Computed values

monoclinic As2Te3(201) on a tetragonal Cu2CdSnTe4(001) substrate; r2SCAN+rVV10; work of separation: 0.261 J m⁻²; smallest cross-interface atomic separation: 2.61 Å; interfacial dipole energy: -0.221 eV
cubic Fe3Al(110) on a cubic Fe(110) substrate; r2SCAN+rVV10; work of separation: 5.41 J m⁻²; smallest cross-interface atomic separation: 2.41 Å; ΔΦ (Fe3Al relative to Fe): -0.167 eV
cubic OsSi(110) on a cubic Sc2O3(110) substrate; r2SCAN+rVV10; work of separation: 2.26 J m⁻²; smallest cross-interface atomic separation: 1.67 Å; interfacial dipole energy: 2.88 eV
cubic SnF3(100) on a cubic Ge(100) substrate; r2SCAN+rVV10; work of separation: 0.467 J m⁻²; smallest cross-interface atomic separation: 1.98 Å; interfacial dipole energy: 0.732 eV
hexagonal Sc5Si3(0001) on a cubic LaSn3(111) substrate; r2SCAN+rVV10; work of separation: 1.81 J m⁻²; smallest cross-interface atomic separation: 2.76 Å; ΔΦ (Sc5Si3 relative to LaSn3): -1.22 eV
I41/amd In2S3(001) on F-43m GaAs(100); r2SCAN+rVV10; work of separation: 1.31 J m⁻²; smallest cross-interface atomic separation: 2.29 Å; interfacial dipole energy: 1.13 eV
hexagonal CaP(10-10) on a tetragonal Sr3Ti2O7(001) substrate; r2SCAN+rVV10; work of separation: 0.869 J m⁻²; smallest cross-interface atomic separation: 2.31 Å; interfacial dipole energy: 1.68 eV
C2/m Sr2Ru3O10(110) on P63/mmc MoTe2(0001); r2SCAN+rVV10 (remark: this method failed a lab check: work of separation); work of separation: 0.372 J m⁻²